{"formula": "RuO4 (ruthenium tetroxide)", "sg": "C2/c, no. 15", "case": "+1.5% (100) biaxial strain, out-of-plane dimension fixed", "xc": "HSEsol", "theoretical smallest direct gap [eV]": 3.605}